Task: estimate the HSE06 on r2SCAN geometries result for Ge-site-doped SiGe (F-43m) with 3.7×10²⁰ Sb atoms per cm³ (1.56% of that sublattice) (ordered alloy, periodic array of neutral dopants, at the undoped r2SCAN lattice, no spin-orbit coupling) (remark: not checked against measurements).
Answer: energy shift of the top of the valence band on doping, with the cores of the host atoms lined up -0.021 eV, band-unfolding weight of the VBM state 100 %, percentage contribution of antimony to the valence band maximum (VBM) 1.1 %, doping-induced conduction band edge shift (aligned at the host cores) -0.043 eV, retained spectral weight at the conduction band minimum (CBM) 99 % and Sb share of the CB edge 2.7 %

Q: What does HSE06 on r2SCAN geometries give for heavily magnesium-doped InP (F-43m, 1.2×10²¹ dopant atoms/cm³ on 6.25% of the indium sites) (periodic array of neutral dopants, at the undoped r2SCAN+rVV10 lattice, no spin-orbit coupling) (remark: not checked against measurements)?
A: The energy shift of the top of the valence band on doping, with the cores of the host atoms lined up is 0.070 eV, the band-unfolding weight of the VBM state is 99 %, the percentage contribution of magnesium to the valence band maximum (VBM) is 0.5 %, the doping-induced conduction band edge shift (aligned at the host cores) is 0.155 eV, the retained spectral weight at the conduction band minimum (CBM) is 97 % and the Mg share of the CB edge is 0.6 %.

Task: estimate the TASK on r2SCAN geometries result for As-site-doped InAs (F-43m) with 2.8×10²⁰ O atoms per cm³ (1.56% of that sublattice) (periodic array of neutral dopants, at the undoped r2SCAN+rVV10 lattice, no spin-orbit coupling) (remark: not checked against measurements; its carriers are neither clearly free nor bound).
Answer: energy shift of the top of the valence band on doping, with the cores of the host atoms lined up -0.029 eV, band-unfolding weight of the VBM state 96 % and percentage contribution of oxygen to the valence band maximum (VBM) 0.4 %

Task: estimate the HSE06 on r2SCAN geometries result for Sb-substituted 3C-SiC (F-43m) at a doping level of 1.5×10²¹ atoms/cm³ (3.12% of Si lattice positions) (periodic array of neutral dopants, at the undoped r2SCAN lattice, no spin-orbit coupling) (remark: not checked against measurements).
Answer: energy shift of the top of the valence band on doping, with the cores of the host atoms lined up -0.064 eV, band-unfolding weight of the VBM state 99 %, percentage contribution of antimony to the valence band maximum (VBM) 1.6 %, doping-induced conduction band edge shift (aligned at the host cores) -0.125 eV, retained spectral weight at the conduction band minimum (CBM) 99 % and Sb share of the CB edge 8.1 %

Task: estimate the LAK on r2SCAN+rVV10 geometries result for 2H-WS2 (P63/mmc) with 6.25% of the S atoms replaced by As (2.3×10²¹ cm⁻³) (bulk layered crystal, periodic array of neutral dopants, at the undoped r2SCAN+rVV10 lattice, no spin-orbit coupling) (remark: not checked against measurements).
Answer: energy shift of the top of the valence band on doping, with the cores of the host atoms lined up 0.221 eV, band-unfolding weight of the VBM state 93 %, percentage contribution of arsenic to the valence band maximum (VBM) 5.8 %, doping-induced conduction band edge shift (aligned at the host cores) 0.056 eV, retained spectral weight at the conduction band minimum (CBM) 93 % and As share of the CB edge 0.7 %

Task: estimate the HSE06 on r2SCAN geometries result for Si (Fd-3m) with Ge on 1.56% of the Si sites (7.7×10²⁰ cm⁻³) (periodic array of neutral dopants, at the undoped r2SCAN lattice, no spin-orbit coupling) (remark: not checked against measurements).
Answer: energy shift of the top of the valence band on doping, with the cores of the host atoms lined up 0.010 eV, band-unfolding weight of the VBM state 100 %, percentage contribution of germanium to the valence band maximum (VBM) 2.5 %, doping-induced conduction band edge shift (aligned at the host cores) 0.003 eV, retained spectral weight at the conduction band minimum (CBM) 99 % and Ge share of the CB edge 2.0 %

Task: estimate the HSE06 on r2SCAN geometries result for InGaZnO4 (R3m) with W on 11.1% of the Ga sites (1.4×10²¹ cm⁻³) (crystal with Ga and Zn in separate layers, periodic array of neutral dopants, at the undoped r2SCAN lattice, site symmetry m, no spin-orbit coupling) (remark: not checked against measurements; another form is close in energy, and other methods may prefer it).
Answer: energy shift of the top of the valence band on doping, with the cores of the host atoms lined up -0.058 eV, band-unfolding weight of the VBM state 93 %, percentage contribution of tungsten to the valence band maximum (VBM) 0.4 %, VBM spin splitting (minority − majority) 0.021 eV, doping-induced conduction band edge shift (aligned at the host cores) -0.121 eV and retained spectral weight at the conduction band minimum (CBM) 98 %

Task: estimate the DFT-r2SCAN result for phosphorus-doped 4H-SiC (P6_3mc) containing 1.0×10²¹ cm⁻³ of substitutional P_C (2.08% of that sublattice) (periodic array of neutral dopants, site beside 4 Si (hexagonal), at the undoped r2SCAN lattice, site symmetry 3m, no spin-orbit coupling) (remark: not checked against measurements; another form is close in energy, and other methods may prefer it).
Answer: energy shift of the top of the valence band on doping, with the cores of the host atoms lined up -0.010 eV, band-unfolding weight of the VBM state 99 %, percentage contribution of phosphorus to the valence band maximum (VBM) 2.6 %, doping-induced conduction band edge shift (aligned at the host cores) -0.097 eV, retained spectral weight at the conduction band minimum (CBM) 99 % and P share of the CB edge 2.3 %

Q: What does HSE06 on r2SCAN+rVV10 geometries give for 2H-MoTe2 (P63/mmc) with 12.5% of the Mo atoms replaced by Ta (1.6×10²¹ cm⁻³) (bulk layered crystal, periodic array of neutral dopants, at the undoped r2SCAN+rVV10 lattice, no spin-orbit coupling) (remark: not checked against measurements)?
A: The energy shift of the top of the valence band on doping, with the cores of the host atoms lined up is 0.182 eV, the band-unfolding weight of the VBM state is 90 %, the percentage contribution of tantalum to the valence band maximum (VBM) is 7.7 %, the VBM spin splitting (minority − majority) is 0.085 eV, the doping-induced conduction band edge shift (aligned at the host cores) is 0.091 eV and the retained spectral weight at the conduction band minimum (CBM) is 93 %.

Task: estimate the LAK on r2SCAN geometries result for Ge:Te (Fd-3m, 3.12 at.% substitutional, N_Te = 1.4×10²¹ cm⁻³) (periodic array of neutral dopants, at the undoped r2SCAN lattice, no spin-orbit coupling, conduction band edge taken at L) (remark: not checked against measurements).
Answer: energy shift of the top of the valence band on doping, with the cores of the host atoms lined up -0.178 eV, band-unfolding weight of the VBM state 96 %, percentage contribution of tellurium to the valence band maximum (VBM) 4.6 %, doping-induced conduction band edge shift (aligned at the host cores) -0.199 eV, retained spectral weight at the conduction band minimum (CBM) 96 % and Te share of the CB edge 4.1 %

Q: What does DFT-r2SCAN give for Zr-doped ZnO (P63mc, 1.39% of Zn sites substituted, 5.9×10²⁰ cm⁻³) (periodic array of neutral dopants, at the undoped r2SCAN lattice, no spin-orbit coupling) (remark: not checked against measurements)?
A: The energy shift of the top of the valence band on doping, with the cores of the host atoms lined up is -0.010 eV, the band-unfolding weight of the VBM state is 92 %, the percentage contribution of zirconium to the valence band maximum (VBM) is 0.0 %, the doping-induced conduction band edge shift (aligned at the host cores) is -0.026 eV, the retained spectral weight at the conduction band minimum (CBM) is 98 % and the Zr share of the CB edge is 0.6 %.

Task: estimate the LAK on r2SCAN geometries result for ZnO (space group P63mc) doped with 1.2×10²¹ cm⁻³ Lu (2.78% of the Zn sublattice) (periodic array of neutral dopants, at the undoped r2SCAN lattice, no spin-orbit coupling) (remark: not checked against measurements).
Answer: energy shift of the top of the valence band on doping, with the cores of the host atoms lined up -0.023 eV, band-unfolding weight of the VBM state 90 %, percentage contribution of lutetium to the valence band maximum (VBM) 0.1 %, doping-induced conduction band edge shift (aligned at the host cores) 0.007 eV, retained spectral weight at the conduction band minimum (CBM) 99 % and Lu share of the CB edge 2.0 %